With hybrid DFT (HSE06), we obtain for Rb$_{3}$Au$_{2}$TlBi$_{2}$ in Pm a calculated direct band gap of 1.07 eV, a calculated band-gap energy (incl. SOC) of 0.10 eV and a calculated minimum direct band gap with spin-orbit coupling of 0.84 eV.

Calculations on La$_{2}$PtCu$_{3}$Ge$_{4}$ in P$\bar{4}$m2 with DFT (r2SCAN) yield a reflectance dip wavelength of 620 nm and a reflectivity at the dip of 49 %.

Calculations on potassium difluorophosphate (KPO$_{2}$F$_{2}$) in Pnma with DFT (r2SCAN) yield a calculated direct band gap of 6.27 eV.

With DFT (r2SCAN), we obtain for SnW$_{2}$O$_{8}$ in P2/c a bulk modulus B of 118 GPa.

With DFT (r2SCAN), we obtain for CaZn$_{7}$Al$_{5}$ in Imm2 a PDOS(E$_{F}$) of calcium 3d orbitals per eV per atom of Ca of 0.26, a PDOS(E$_{F}$) of zinc 3d orbitals per eV per atom of Zn of 0.011 and a PDOS(E$_{F}$) of aluminum 3p orbitals per eV per atom of Al of 0.23.

With DFT (r2SCAN), we obtain for thallium metavanadate (TlVO$_{3}$) in Pbcm a volume of 16.7 Å³ per atom.

Calculations on Mg$_{5}$Cu$_{2}$Ga$_{5}$ in C2/m with DFT (r2SCAN) yield an average QTAIM atomic volume of Mg of 6.7 Å3, an average QTAIM atomic volume of Cu of 20.2 Å3 and an average QTAIM atomic volume of Ga of 27.4 Å3.

With r2SCAN+U+rVV10, we obtain for K$_{2}$MnVBr$_{6}$ in P2$_{1}$/c an E$_{hull}$ of 32 meV/atom and a density ρ of 3.93 g cm⁻³.

With r2SCAN+rVV10, we obtain for InGa2Br8 in C2/m a minimum gallium–bromine bond distance d$_{min}$ of 2.29 angstrom and a minimum indium–bromine bond distance d$_{min}$ of 2.91 angstrom.

Calculations on La$_{12}$Co$_{2}$Ir$_{5}$ in C2/m with DFT (r2SCAN) yield a calculated band-gap energy (incl. SOC) of 0.00 eV.

With DFT (r2SCAN), we obtain for PtAs in P$\bar{3}$m1 a real part of the dielectric constant at a wavelength of 633 nm of -0.26 and an imaginary part of the dielectric function at 633 nm of 18.

With hybrid DFT (HSE06), we obtain for NaTl$_{5}$Br$_{6}$ in C2/m a calculated VBM–CBM gap of 3.05 eV.

Calculations on CaV2O6 in Pmn21 with DFT (r2SCAN) yield an E$_{hull}$ of 72 meV/atom, a cohesive energy E$_{c}$ of 5.91 eV atom⁻¹ and a density ρ of 3.26 g cm⁻³.

Calculations on NiSnTeO$_{6}$ in P$\bar{3}$1c with r2SCAN+U yield a max. atomic-sphere spin moment m$_{s}$ of 1.69 μ_B.

With DFT (r2SCAN), we obtain for Mn$_{2}$O$_{2}$Se in I4/mmm a bulk modulus B of 114 GPa.

Calculations on Sm$_{4}$Co$_{3}$Ga$_{16}$ in P4/mmm with DFT (r2SCAN) yield a ΔH$_{f}$ of -0.52 eV atom⁻¹.

With r2SCAN+rVV10, we obtain for LaYScTe3 in P21/m a μ_0M_s of 0.087 T and a DOS spin polarization at E$_{F}$ of 47 %.

Calculations on CsPbRhF$_{6}$ in Imma with DFT (r2SCAN) yield a m$_{e}$* along a of 0.76 m0.

With DFT (r2SCAN), we obtain for MgRh$_{2}$In$_{2}$ in Imma an ε″ (interband, 0.5 eV) of 30, an ε″ (interband, 0.75 eV) of 19, an ε″ (interband, 1 eV) of 23, an ε″ (interband, 1.25 eV) of 25, an ε″ (interband, 1.5 eV) of 20 and an ε″ (interband, 2 eV) of 11.

Calculations on K5Cl4F in I4/mmm with r2SCAN+rVV10 yield a DOS effective mass m$_{d}$* of the conduction band of 0.59 m0, a conduction-band effective DOS at 300 K of 1.1e+19 per cm³, an energy offset of the second conduction band from the first of 0.74 eV, an effective hole mass of 3.5 m0, a valence-band density-of-states effective mass of 5.5 m0 and a VB effective density of states at 300 K of 3.2e+20 per cm³.

With DFT (r2SCAN), we obtain for Ba$_{3}$La$_{2}$Ti$_{2}$Nb$_{2}$O$_{15}$ in P$\bar{3}$m1 a ΔH$_{f}$ of -3.38 eV atom⁻¹.

With hybrid DFT (HSE06), we obtain for AlTi4S8 in R-3m a calculated VBM–CBM gap of 0.11 eV.

Calculations on CaZrTaIr2 in I-4m2 with DFT (r2SCAN) yield a L* (CIELAB colour) of 69, a CIE a* of 5, a b* coordinate in CIELAB colour space of 0.00 and a C* (CIELAB color) of 5.

With DFT (r2SCAN), we obtain for CaLaPt2Si2 in P-3m1 a real part of the dielectric constant at a wavelength of 633 nm of -7.6 and an imaginary part of the dielectric function at 633 nm of 12.